B3AlN2As2 (space group Cm) by PET-OMat-S (machine-learned potential) → wavenumber of the lowest-lying optical phonon at the Brillouin zone centre (negative if imaginary) -295.3 cm-1